First-principles data

formula & space group & system & functional & remark & result \\
\hline
monoclinic ZrO$_2$ & - & Ir$_{\mathrm{Zr}}$ defect, charge +2, spin 3/2, about C1 symmetry, nucleus: Zr with 7 O at 2.03 to 2.42 Å, 3.4 Å from the atom with the most spin & PBEsol on HSE06 geometries & not checked against measurements & quadrupole interaction constant eQV_zz/h for zirconium-91 -33.2 MHz \\
Os$_2$Al$_3$ & I4/mmm, #139 & freestanding 2.83-nm-thick (001)-oriented thin film, 20 atomic layers, Al termination top and bottom, bulk-truncated d$_{12}$(Al–Os) = 1.26 Å, 300 K, I ∥ [010], site-projected within atomic spheres & r²SCAN & - & fraction of the ballistic conductance carried by surface states (more than 75% of their weight within 5 Å of the surface) 27 % \\
HfO$_2$($\bar{1}$11) (monoclinic, clean surface) & - & Cl atom (in ClOS; bonded to S, and to Hf of the surface) of reacted SOCl2 (split into ClOS (on Hf and O) and Cl (on Hf)), at a coverage of 0.76/nm² & HSE06 ΔSCF on r2SCAN+rVV10 geometries & not checked against measurements; other products may be lower & Cl 2p3/2 BE shift (reference: Cl attached to S in SOCl$_2$ vapor) -2.25 eV \\
clean TiN(100) & - & reaction TiCl4 → TiCl3* + Cl* (dissociative adsorption), cell cross-section 1.16 nm² parallel to the surface & RPBE//r2SCAN+rVV10 & not checked against measurements; a structure isn't fully relaxed & energy of reaction, from isolated reactants to product -1.19 eV \\